We ran PBE+D3(BJ) on rhombohedral In2TeSe (space group R3m) and found that its c44 is 11.03 GPa.
When tetragonal Zr3CN2 (space group I4/mmm) is calculated with PET-MAD-S 1.6 (machine-learned potential), the c44 is 125.2 GPa, the Voigt-Reuss-Hill Poisson ratio ν_VRH is 0.215, the polycrystalline longitudinal elastic wave velocity vl is 7.697 km/s, the transverse elastic wave velocity in the polycrystal is 4.639 km/s and the ΘD (elastic) is 658.6 K.
When trigonal Ga4CaBaP4 (space group P-3m1) is calculated with PET-MAD-S 1.6 (machine-learned potential), the c44 is 53.05 GPa.
We ran PBE on tetragonal ZnMgO2 (space group P-4m2) and found that its c44 is 70.54 GPa, its Voigt-Reuss-Hill Poisson ratio ν_VRH is 0.339, its polycrystalline longitudinal elastic wave velocity vl is 6.597 km/s, its transverse elastic wave velocity in the polycrystal is 3.258 km/s and its ΘD (elastic) is 472.4 K.
We ran MACE-MPA-0 (machine-learned potential) on ilmenite-type LiTaO3 (space group R-3) and found that its c44 is 19.36 GPa.
We ran SevenNet-0 (machine-learned potential) on trigonal Sn2Si3GeC4 (space group P3m1) and found that its c44 is 10.40 GPa and its maximum phonon frequency at Γ (simulation cell) is 745.1 cm⁻¹.
When hexagonal Sr6KRb (space group P-6m2) is calculated with PET-OMat-S (machine-learned potential), the c44 is 3.91 GPa, the maximum phonon frequency at Γ (simulation cell) is 96.37 cm⁻¹, the Voigt-Reuss-Hill Poisson ratio ν_VRH is 0.272, the polycrystalline longitudinal elastic wave velocity vl is 2.462 km/s, the transverse elastic wave velocity in the polycrystal is 1.379 km/s and the ΘD (elastic) is 117.0 K.
We ran SevenNet-0 (machine-learned potential) on tetragonal Al5Cu3Ni2 (space group P4/mmm) (remark: doubtful: it relaxed to a cell whose proportions differ from the given one's by over 8%) and found that its c44 is 24.25 GPa.
We ran MACE-MPA-0 (machine-learned potential) on Si3GeSn2 (space group I-4m2) and found that its c44 is 34.82 GPa, its Voigt-Reuss-Hill Poisson ratio ν_VRH is 0.320, its empirically estimated Vickers hardness is 4.222 GPa, its polycrystalline longitudinal elastic wave velocity vl is 4.960 km/s, its transverse elastic wave velocity in the polycrystal is 2.554 km/s and its ΘD (elastic) is 289.4 K.
When rhombohedral Sn2GeSe6 (space group R-3) is calculated with PET-OMAD-S+D3(BJ) (machine-learned potential), the c44 is 13.19 GPa and the Voigt-Reuss-Hill Poisson ratio ν_VRH is 0.334.
We ran PET-OMat-S (machine-learned potential) on trigonal NiPtCo (space group P3m1) and found that its c44 is 78.64 GPa, its Voigt-Reuss-Hill Poisson ratio ν_VRH is 0.298, its polycrystalline longitudinal elastic wave velocity vl is 4.990 km/s, its transverse elastic wave velocity in the polycrystal is 2.678 km/s and its ΘD (elastic) is 380.9 K.
We ran MACE-MPA-0 (machine-learned potential) on tetragonal SnPb4Se5 (space group I4/mmm) and found that its c44 is 13.05 GPa, its Voigt-Reuss-Hill Poisson ratio ν_VRH is 0.292, its polycrystalline longitudinal elastic wave velocity vl is 3.110 km/s, its transverse elastic wave velocity in the polycrystal is 1.686 km/s and its ΘD (elastic) is 180.9 K.
We ran PET-OMat-S (machine-learned potential) on rhombohedral Pt3Te4S2 (space group R3) and found that its c44 is 19.97 GPa, its maximum phonon frequency at Γ (simulation cell) is 246.0 cm⁻¹, its Voigt-Reuss-Hill Poisson ratio ν_VRH is 0.254, its polycrystalline longitudinal elastic wave velocity vl is 2.915 km/s, its transverse elastic wave velocity in the polycrystal is 1.673 km/s and its ΘD (elastic) is 192.0 K.
When rhombohedral Al8P4Sb3As (space group R3m) is calculated with PET-MAD-S 1.6 (machine-learned potential), the c44 is 32.09 GPa, the maximum phonon frequency at Γ (simulation cell) is 420.3 cm⁻¹ and the E_mix (ref. Al2PAs and Al2PSb, both R3m) is 10.03 meV atom⁻¹.
When trigonal In6As5Sb (space group P3m1) is calculated with PET-OMat-S (machine-learned potential), the c44 is 18.80 GPa, the Voigt-Reuss-Hill Poisson ratio ν_VRH is 0.290 and the empirically estimated Vickers hardness is 3.322 GPa.
We ran PET-MAD-S 1.6 (machine-learned potential) on SnSi2CGe2 (space group P3m1) and found that its c44 is 47.06 GPa, its Voigt-Reuss-Hill Poisson ratio ν_VRH is 0.239, its empirically estimated Vickers hardness is 8.235 GPa, its polycrystalline longitudinal elastic wave velocity vl is 5.802 km/s, its transverse elastic wave velocity in the polycrystal is 3.396 km/s and its ΘD (elastic) is 416.9 K.
When rhombohedral Hg5SSe4 (space group R3m) is calculated with Stillinger-Weber (force field), the c44 is 17.82 GPa, the Voigt-Reuss-Hill Poisson ratio ν_VRH is 0.339, the polycrystalline longitudinal elastic wave velocity vl is 3.150 km/s, the transverse elastic wave velocity in the polycrystal is 1.556 km/s and the ΘD (elastic) is 172.3 K.
When trigonal AlGa2PSb2 (space group P3m1) is calculated with PET-OMAD-S (machine-learned potential), the c44 is 25.87 GPa.
We ran PET-OMat-S+D3(BJ) (machine-learned potential) on rhombohedral AlIn4As2Sb3 (space group R3m) and found that its c44 is 18.07 GPa.
When rhombohedral GaLiAsI (space group R3m) is calculated with MACE-MPA-0 (machine-learned potential), the c44 is 10.60 GPa.
We ran PET-OMAD-S (machine-learned potential) on trigonal SnSi5 (space group P3m1) and found that its c44 is 32.33 GPa, its Voigt-Reuss-Hill Poisson ratio ν_VRH is 0.285, its empirically estimated Vickers hardness is 5.731 GPa, its polycrystalline longitudinal elastic wave velocity vl is 6.244 km/s, its transverse elastic wave velocity in the polycrystal is 3.424 km/s and its ΘD (elastic) is 404.7 K.
We ran PBE+D3(BJ) on chalcopyrite GaInSb2 (remark: doubtful) and found that its c44 is 26.76 GPa, its Voigt-Reuss-Hill Poisson ratio ν_VRH is 0.299, its empirically estimated Vickers hardness is 3.223 GPa, its polycrystalline longitudinal elastic wave velocity vl is 3.667 km/s, its transverse elastic wave velocity in the polycrystal is 1.963 km/s and its ΘD (elastic) is 205.4 K.
When tetragonal CoFe2Mn (space group P4mm) is calculated with MEAM (force field), the c44 is 112.4 GPa, the Voigt-Reuss-Hill Poisson ratio ν_VRH is 0.338, the polycrystalline longitudinal elastic wave velocity vl is 5.724 km/s, the transverse elastic wave velocity in the polycrystal is 2.830 km/s and the ΘD (elastic) is 417.3 K.
We ran MACE-MPA-0 (machine-learned potential) on rhombohedral MnLiS2 (space group R-3m) (remark: not the ground state) and found that its c44 is 26.24 GPa, its Voigt-Reuss-Hill Poisson ratio ν_VRH is 0.213, its polycrystalline longitudinal elastic wave velocity vl is 4.856 km/s, its transverse elastic wave velocity in the polycrystal is 2.931 km/s and its ΘD (elastic) is 383.2 K.
We ran r²SCAN+D3(BJ) on trigonal InScN2 (space group P3m1) and found that its c44 is 53.78 GPa, its Voigt-Reuss-Hill Poisson ratio ν_VRH is 0.346, its polycrystalline longitudinal elastic wave velocity vl is 6.325 km/s, its transverse elastic wave velocity in the polycrystal is 3.070 km/s and its ΘD (elastic) is 418.5 K.
When rhombohedral BiSbSeTe2 (space group R3m) is calculated with PET-MAD-S 1.6+D3(BJ) (machine-learned potential), the c44 is 21.67 GPa and the Voigt-Reuss-Hill Poisson ratio ν_VRH is 0.251.
When rhombohedral FeScCl6 (space group R3) is calculated with LDA, the c44 is 8.10 GPa, the highest spin magnetic moment among all atomic sites is 3.916 Bohr magnetons and the Voigt-Reuss-Hill Poisson ratio ν_VRH is 0.264.
We ran MACE-MPA-0 (machine-learned potential) on hexagonal Sn3Ge3P8 (space group P-6) and found that its c44 is 6.33 GPa and its maximum phonon frequency at Γ (simulation cell) is 418.3 cm⁻¹.
When rhombohedral Ga2InScO6 (space group R3) is calculated with SevenNet-0 (machine-learned potential), the c44 is 60.66 GPa.
When rhombohedral PbGeCSi (space group R3m) is calculated with PET-OMat-S (machine-learned potential), the c44 is 24.36 GPa.
When hexagonal Ru3LaGeSi (space group P-6c2) is calculated with MACE-MPA-0 (machine-learned potential) (remark: doubtful), the c44 is 57.25 GPa and the Voigt-Reuss-Hill Poisson ratio ν_VRH is 0.339.
We ran Stillinger-Weber (force field) on tetragonal Hg5Se4Te (space group I-4m2) and found that its c44 is 21.39 GPa, its Voigt-Reuss-Hill Poisson ratio ν_VRH is 0.342, its polycrystalline longitudinal elastic wave velocity vl is 2.955 km/s, its transverse elastic wave velocity in the polycrystal is 1.447 km/s and its ΘD (elastic) is 157.1 K.